Simulation summary

Within TPSSh, rhombohedral Pb₃SnSe₄ [No. 166] is found to have a calculated E_gap of 0.5 eV.
Within GGA-PBEsol, trigonal Ti₂N₂S [No. 164] is found to have a calculated E_gap of 0.0 eV.
Within HISS, Sr2CN2F2 [P-3m1] (+0.5% uniaxial strain along [1-100]) (remark: without LO-TO splitting) is found to have a maximum zone-center phonon frequency (no LO-TO splitting) of 2202 cm-1.
Within MS2, tetragonal MoRu₂Co [No. 123] (lattice fixed to that of TaRu₂Co) is found to have a density of states within about 0.2 eV of the Fermi energy of 0.695 states/eV per atom, a mean carrier speed at the Fermi energy of 4.631 10⁵ m/s, a spin polarization near the Fermi level of -17.10 % and a largest local spin magnetic moment μ_spin of 0.984 μ_B.
tetragonal NbRhPtCu [No. 119] was studied in LDA, where its density of states within about 0.2 eV of the Fermi energy equals 0.413 states/eV per atom and its mean carrier speed at the Fermi energy equals 5.756 10⁵ m/s.
tetragonal ScTiAuGa [No. 99] (lattice fixed to that of ScTiIrGa) was studied in HSE12, where its calculated E_gap equals 0.0 eV.
Within GGA-PBEsol, cubic potassium hexafluorotantalate [No. 225] is found to have a compression modulus of 17 GPa.
monoclinic Pb₅CdS₆ [No. 12] was studied in GGA-PBEsol (remark: without LO-TO splitting), where its maximum zone-center phonon frequency (no LO-TO splitting) equals 243 cm-1.
Within PET-OMat-S (machine-learned potential), Y2Ir2Cu [Immm] is found to have a formation energy from the elements of -0.7 eV per atom.
Within MACE-MPA-0 (machine-learned potential), monoclinic Ca₆S₅Se [No. 12] (uniaxial strain ∥ [100]: -1%) is found to have a strain energy of 0.644 meV atom⁻¹ and a uniaxial stress σ (positive in tension) of -0.860 GPa.
Within r2SCAN+rVV10, tetragonal Ta₄CoSi [No. 97] (uniaxial strain ∥ [110]: -0.8%) is found to have a density of states within about 0.2 eV of the Fermi energy of 0.838 states/eV per atom, a strain energy of 0.965 meV atom⁻¹ and a uniaxial stress σ (positive in tension) of -2.623 GPa.
Within HISS, orthorhombic AgSn [No. 63] is found to have a density of states within about 0.2 eV of the Fermi energy of 0.310 states/eV per atom.
Within LDA, InAlSb2 [P-4m2] (+1.6% biaxial strain in the (001) plane) is found to have a strain energy of 3.451 meV atom⁻¹ and a half-trace of the in-plane stress tensor (compression negative) of 1.100 GPa.
hexagonal LuTaAs₂ [No. 194] was studied in r²SCAN, where its density equals 10.60 g/cm³, its mean distance to the closest neighbouring atom equals 2.678 Å, its a-axis lattice constant equals 3.727 Å, its lattice parameter c equals 13.17 Å and its mean bond length between the As site and its 6 nearest neighbours equals 2.711 Å.
tetragonal RuPdNi₂ [No. 123] was studied in PET-OMat-S (machine-learned potential), where its C44 equals 124.4 GPa, its ν_H equals 0.326, its speed of sound (longitudinal, polycrystalline) equals 5.324 km s⁻¹, its polycrystalline shear wave velocity equals 2.708 km s⁻¹ and its θ_D^el equals 386.8 K.
Within MACE-MPA-0 (machine-learned potential), trigonal TlInRuH₆ [No. 149] (remark: without LO-TO splitting) is found to have a maximum zone-center phonon frequency (no LO-TO splitting) of 1844 cm-1.